Sr3Hg2 (P4/mbm) by r2SCAN meta-GGA -> polarised reflectance contrast ΔR at 555 nm 3 points
TiSc4N5 (#87), wavelength: 555, thickness: 200 by GGA-PBEsol -> polarised reflectance contrast ΔR at 555 nm 0 points
DySe (dysprosium monoselenide) (#225) by r2SCAN meta-GGA -> polarised reflectance contrast ΔR at 555 nm 0 points
Sc4Se3S2 (C2/m) by r2SCAN meta-GGA -> polarised reflectance contrast ΔR at 555 nm 1 points